compound; symmetry; system; functional; density of states within about 0.4 eV of the Fermi level [states/eV per atom]
Pt5Cu4; P1; neutral Pt vacancy (site 5 of 5), 36-atom cell; PBEsol; 0.845